Calculations on Ca3Ag3P2Sb (P-6) with DFT-PBE yield a softest optical mode frequency at q = 0 (negative if unstable) of 60.78 cm-1.